Formula	Space group	Case	Theory	Remark	Result
ordered PtGe$_{0.5}$Si$_{0.5}$	Pmc2$_1$, no. 26	-	GGA-PBE	-	formation energy from the elements -0.54 eV/atom
GaS	-	sheet	revPBE+D3(BJ)	-	E$_{vac}$ − E$_{CBM}$ 3.46 eV
Pt$_2$S$_2$SeTe	Pm, no. 6	-	GGA-PBEsol	-	Pt–neighbour distance averaged over the 6 closest atoms 2.505 Å
Ti$_2$Te$_2$P	-	sheet	SCAN	doubtful: it includes the strain energy of another functional's geometry	formation energy from the elements -0.99 eV/atom
Au$_3$CuSn$_2$Sb$_2$	P2/m, no. 10	1:1 superlattice	PET-OMAD-S (machine-learned potential)	-	formation energy from the elements -0.10 eV/atom
Mg$_3$Zn$_3$SSe$_5$	Cm, no. 8	1:1 superlattice	PET-OMat-S (machine-learned potential)	-	Voigt–Reuss–Hill shear modulus 20.76 GPa; Hill Young's modulus E$_H$ 54.81 GPa; highest Γ-point phonon frequency of the simulation cell 312.9 cm^-1; ν$_{VRH}$ 0.320; longitudinal wave velocity of the polycrystalline aggregate 4.480 km s⁻¹; S-wave velocity of the polycrystalline material 2.305 km s⁻¹
ordered Zr$_{0.5}$Ti$_{0.5}$N	P4/nmm, no. 129	2:2 superlattice	GGA-PBE	-	average volume per atom 11.0 Å³ per atom
HfTiGe$_2$Si$_2$	F222, no. 22	1:1 superlattice	GGA-PBE	-	average volume per atom 16.2 Å³ per atom